DFT results

| formula | symmetry | system | method | result |
|---|---|---|---|---|
| NiSn2 | No. 225 | (111) surface, non-spin-polarized | r2SCAN | surface energy γ 0.65 J m-2 |
| In4TeSe2 | Pnnm | - | HSE06 | calculated minimum direct band gap 0.30 eV |
| NaLaCd2Te2S2 | R-3m | bands: r2scan, direction: fastest, kelvin: 300, field: 100, length: 50 | Monte Carlo on r2SCAN's valleys | MC-simulated electron mobility μ_n along the applied field 170 cm²/Vs |
| V2CrMnSi | No. 8 | - | HSE06 | calculated E_gap 0.00 eV |
| Si3As4O12 | No. 5 | (001) surface | r2SCAN+rVV10 | surface energy γ 0.30 J m-2 |
| Ag3GaAl5 | No. 156 | - | revTPSS | formation energy -0.05 eV atom⁻¹ |
| KMnFeO4 | P21/m | - | r2SCAN+U | calculated minimum direct band gap 2.27 eV |
| ordered ZrSe1.5S1.5 | No. 6 | - | HSE06 | N_v*K* for holes (HSE06) 2.5; smallest principal hole effective mass (HSE06) 0.20 m₀; maximum effective mass of holes over all directions with the HSE06 hybrid functional 4.63 m₀; minimum same-k energy spacing between the topmost valence band and the next near the valence band maximum in HSE06 0.33 eV; assured HSE06 complexity factor for holes 2.5; assured m*_DOS,h (HSE06) 0.91 m₀ |
| Nb6IrAl | Pm-3 | - | isotropic Eliashberg theory in r2SCAN | superconducting T_c within the isotropic approximation to Eliashberg theory 4.4 K |
| Co3FeO4 | No. 221 | - | r2SCAN | density ρ 6.48 g cm⁻³; energy relative to competing phases 163 meV/atom; cohesive energy E_c 4.89 eV atom⁻¹ |
| RaPbDyTaO6 | P21/c | temperature: 300 | r2SCAN | lattice contribution to the c-axis thermal conductivity at room temperature from Boltzmann transport theory at the r2SCAN level 1.24 W/mK |
| MnSnGeO5 | No. 2 | - | r2SCAN+U | magnetic moment 0.00 μB/atom |
| BiSb7O19 | No. 7 | - | r2SCAN, harmonic | lowest zone-centre optical mode frequency calculated with r2SCAN (negative if imaginary) 21 cm^-1; r2SCAN maximum zone-center phonon frequency without the nonanalytic correction 863 cm^-1; min. cell-doubling phonon freq. (r2SCAN, imaginary as negative) 16 cm^-1; phonon ω_min (r2SCAN, negative if imaginary, else 0) 0 cm^-1; upper limit of the r2SCAN phonon spectrum 895 cm^-1; ⟨ω_ph⟩ (r2SCAN) 392 cm^-1 |
| CaHfO3 | R-3 | temperature: 300 | Boltzmann equation in PET-MAD, on a structure that the potential relaxed and DFT didn't | mean lattice thermal conductivity κ_L at room temperature (BTE, machine learning potential) 9.43 W/mK; κ_L along the highest-κ_L direction (BTE, MLIP, 300 K) 10.27 W/mK; lattice contribution to the thermal conductivity at room temperature, minimized over direction (Boltzmann equation, ML interatomic potential) 7.76 W/mK; max-to-min anisotropy ratio of the phonon thermal conductivity at room temperature from BTE calculations with a machine-learned force field 1.32; mean phonon thermal conductivity κ_ph at room temperature for isotopically pure material (Boltzmann transport, machine-learned force field) 9.48 W/mK; mean relative phonon linewidth at room temperature (BTE, machine-learning potential) 1.79 % |
| TiNbTe3 | No. 8 | - | r2SCAN+rVV10 | bulk elastic modulus 42 GPa |
| Lu2PoS2 | No. 71 | - | HSE06 | calculated E_gap 2.05 eV |